InGaP2 in P3m1 by PET-OMAD-S (machine-learned potential) => formation energy per atom -0.27 eV atom⁻¹